Within optB88-vdW//rev-vdW-DF2, CoF$_{2}$/CoSi$_{2}$(110) with mixed Co/Si termination (remark: the same calculation in rev-vdW-DF2 missed its lab check on binding energies; some starts fell apart, so it may be short-lived) is found to have a free energy of adsorption with harmonic vibrational contributions at 200 °C and 10 Pa of -1.36 eV, a free energy of adsorption with harmonic vibrational contributions at 300 °C and 10 Pa of -1.09 eV and a free energy of adsorption with harmonic vibrational contributions at 400 °C and 10 Pa of -0.83 eV.

Within rev-vdW-DF2, Al(C$_{2}$H$_{5}$)$_{2}$Cl adsorbed on the (10$\bar{1}$1) facet of Ni$_{2}$Al$_{3}$ with Al as the terminating layer (remark: this method missed its lab check on binding energies) is found to have a free energy of adsorption with harmonic vibrational contributions at 200 °C and 10 Pa of -0.54 eV, a free energy of adsorption with harmonic vibrational contributions at 300 °C and 10 Pa of -0.27 eV and a free energy of adsorption with harmonic vibrational contributions at 400 °C and 10 Pa of -0.01 eV.

Within r2SCAN+rVV10//rev-vdW-DF2, CH$_{3}$CH(CH$_{3}$)CH$_{3}$ on θ-CuAl$_{2}$(101), Al/Cu termination (remark: the same calculation in rev-vdW-DF2 missed its lab check on binding energies) is found to have a free energy of adsorption with harmonic vibrational contributions at 200 °C and 10 Pa of 0.74 eV, a free energy of adsorption with harmonic vibrational contributions at 300 °C and 10 Pa of 0.95 eV and a free energy of adsorption with harmonic vibrational contributions at 400 °C and 10 Pa of 1.16 eV.

NH$_{3}$ adsorbed on the Rh(100) surface was studied in RPBE//rev-vdW-DF2 (remark: the same calculation in rev-vdW-DF2 missed its lab check on binding energies), where its free energy of adsorption with harmonic vibrational contributions at 200 °C and 10 Pa equals 0.45 eV, its free energy of adsorption with harmonic vibrational contributions at 300 °C and 10 Pa equals 0.66 eV and its free energy of adsorption with harmonic vibrational contributions at 400 °C and 10 Pa equals 0.87 eV.

Ti(N(CH$_{3}$)$_{2}$)2Cl$_{2}$ on the Si/Ti-terminated Ti$_{5}$Si$_{3}$(0001) surface was studied in rev-vdW-DF2 (remark: this method missed its lab check on binding energies), where its free energy of adsorption with harmonic vibrational contributions at 200 °C and 10 Pa equals -1.69 eV, its free energy of adsorption with harmonic vibrational contributions at 300 °C and 10 Pa equals -1.35 eV and its free energy of adsorption with harmonic vibrational contributions at 400 °C and 10 Pa equals -1.01 eV.

Within rev-vdW-DF2, CH3CHNCH3 adsorbed on Ni/Si-terminated NiSi(010) (axes b < a < c) (remark: this method missed its lab check on binding energies) is found to have a free energy of adsorption with harmonic vibrational contributions at 200 °C and 10 Pa of -0.78 eV, a free energy of adsorption with harmonic vibrational contributions at 300 °C and 10 Pa of -0.49 eV and a free energy of adsorption with harmonic vibrational contributions at 400 °C and 10 Pa of -0.20 eV.

Within optB88-vdW//rev-vdW-DF2, SiF$_{2}$ adsorbed on the Ir(100) surface (remark: the same calculation in rev-vdW-DF2 missed its lab check on binding energies) is found to have a free energy of adsorption with harmonic vibrational contributions at 200 °C and 10 Pa of -2.03 eV, a free energy of adsorption with harmonic vibrational contributions at 300 °C and 10 Pa of -1.78 eV and a free energy of adsorption with harmonic vibrational contributions at 400 °C and 10 Pa of -1.52 eV.

CpH on the Al/Ru-terminated RuAl(110) surface was studied in optB88-vdW//rev-vdW-DF2 (remark: the same calculation in rev-vdW-DF2 missed its lab check on binding energies), where its free energy of adsorption with harmonic vibrational contributions at 200 °C and 10 Pa equals -0.58 eV, its free energy of adsorption with harmonic vibrational contributions at 300 °C and 10 Pa equals -0.30 eV and its free energy of adsorption with harmonic vibrational contributions at 400 °C and 10 Pa equals -0.03 eV.

Within r2SCAN+rVV10//rev-vdW-DF2, AlI$_{3}$/D0_23-ZrAl$_{3}$(110) (Al-terminated) (remark: the same calculation in rev-vdW-DF2 missed its lab check on binding energies; some starts fell apart, so it may be short-lived) is found to have a free energy of adsorption with harmonic vibrational contributions at 200 °C and 10 Pa of -1.26 eV, a free energy of adsorption with harmonic vibrational contributions at 300 °C and 10 Pa of -1.00 eV and a free energy of adsorption with harmonic vibrational contributions at 400 °C and 10 Pa of -0.74 eV.

Within rev-vdW-DF2, SiH2Br2 adsorbed on Si-terminated ZrSi2(021) (axes c < a < b) (remark: this method missed its lab check on binding energies) is found to have a free energy of adsorption with harmonic vibrational contributions at 200 °C and 10 Pa of 0.72 eV, a free energy of adsorption with harmonic vibrational contributions at 300 °C and 10 Pa of 0.98 eV and a free energy of adsorption with harmonic vibrational contributions at 400 °C and 10 Pa of 1.22 eV.

SiI$_{3}$CH$_{3}$* on TiSi$_{2}$(131) (C54 phase, Si/Ti termination, cell with a < b < c) was studied in r2SCAN+rVV10//rev-vdW-DF2 (remark: the same calculation in rev-vdW-DF2 missed its lab check on binding energies; an adsorbate has partly split; some starts fell apart, so it may be short-lived), where its free energy of adsorption with harmonic vibrational contributions at 200 °C and 10 Pa equals -1.34 eV, its free energy of adsorption with harmonic vibrational contributions at 300 °C and 10 Pa equals -1.08 eV and its free energy of adsorption with harmonic vibrational contributions at 400 °C and 10 Pa equals -0.83 eV.

Within optB88-vdW//rev-vdW-DF2, AlCl2I on Al-terminated NiAl(100) (remark: the same calculation in rev-vdW-DF2 missed its lab check on binding energies; some starts fell apart, so it may be short-lived) is found to have a free energy of adsorption with harmonic vibrational contributions at 200 °C and 10 Pa of -1.64 eV, a free energy of adsorption with harmonic vibrational contributions at 300 °C and 10 Pa of -1.38 eV and a free energy of adsorption with harmonic vibrational contributions at 400 °C and 10 Pa of -1.12 eV.